Calculated properties

With hybrid DFT (HSE06), we obtain for Pt2Te3 (space group R-3m) a DOS within ~0.2 eV of EF of 0.219 states/eV per atom.

With rMS-RPBEl, we obtain for CoNi2In (space group I-4m2) a DOS within ~0.2 eV of EF of 1.315 states/eV per atom, a Fermi-surface average of vF of 1.769 10⁵ m/s, a spin polarisation of the electronic states near the Fermi level of -73.72 % and a maximum spin magnetic moment on a single atom of 1.641 Bohr magnetons.

Calculations on LaZr2Pd2 (space group I4/mmm) with LDA (VWN) yield a DOS within ~0.2 eV of EF of 0.826 states/eV per atom.

With DFT (r2SCAN), we obtain for Y3Pd2Cd (space group P4/mmm) a DOS within ~0.2 eV of EF of 0.614 states/eV per atom.

With DFT (LDA), we obtain for MoCrPt6 (space group P4/mmm) a DOS within ~0.2 eV of EF of 0.967 states/eV per atom, a spin polarisation of the electronic states near the Fermi level of 41.38 % and a maximum spin magnetic moment on a single atom of 2.980 Bohr magnetons.

With hybrid DFT (HSE06), we obtain for CeIrAl4Ga2 (space group P4/mmm) a DOS within ~0.2 eV of EF of 0.356 states/eV per atom.

Calculations on TiMoReSe6 (space group Cm) ((010) biaxial strain, ε = -3.6%) with vdW-DF3-opt1 yield a DOS within ~0.2 eV of EF of 0.255 states/eV per atom.

With DFT (PBEsol), we obtain for CrCo2 (space group Cm) (P = 12 GPa) a DOS within ~0.2 eV of EF of 1.254 states/eV per atom, a spin polarisation of the electronic states near the Fermi level of 3.62 % and a maximum spin magnetic moment on a single atom of 0.338 Bohr magnetons.

With MS0, we obtain for GdNiSb2 (space group P4/nmm) a DOS within ~0.2 eV of EF of 0.554 states/eV per atom, a spin polarisation of the electronic states near the Fermi level of -13.12 % and a maximum spin magnetic moment on a single atom of 6.899 Bohr magnetons.

With DFT (PBEsol), we obtain for La4IrSeS2 (space group P2/m) (uniaxially strained by +2.4% along [001], zero transverse strain) a DOS within ~0.2 eV of EF of 0.759 states/eV per atom, a strain energy per atom of 4.973 meV atom⁻¹ and a uniaxial stress (+ tensile, − compressive) of 2.635 GPa.

With DFT (PBEsol), we obtain for Fe3In (space group Pm-3n) a DOS within ~0.2 eV of EF of 0.570 states/eV per atom, a spin polarisation of the electronic states near the Fermi level of -24.85 % and a maximum spin magnetic moment on a single atom of 2.403 Bohr magnetons.

Calculations on RuNi3Al4 (space group P4/mmm) with BLYP yield a DOS within ~0.2 eV of EF of 0.456 states/eV per atom.

With TPSS, we obtain for ScTiP2 (space group P4/mmm) a DOS within ~0.2 eV of EF of 0.479 states/eV per atom and a Fermi-surface average of vF of 4.850 10⁵ m/s.

With rSCAN, we obtain for PtS (space group F-43m) a DOS within ~0.2 eV of EF of 0.869 states/eV per atom and a Fermi-surface average of vF of 6.204 10⁵ m/s.

Calculations on VSn (space group P2_13) with DFT (LDA) yield a DOS within ~0.2 eV of EF of 0.698 states/eV per atom.

Calculations on Mg4Pt2PdAg (space group R-3m) with DFT (r2SCAN) yield a DOS within ~0.2 eV of EF of 0.313 states/eV per atom, a G_VRH of 31.49 GPa, a Young's modulus (Voigt–Reuss–Hill average) of 86.11 GPa, an elastic stiffness constant C11 of 179.3 GPa, an elastic stiffness constant C12 of 82.46 GPa and an elastic stiffness constant C13 of 63.09 GPa.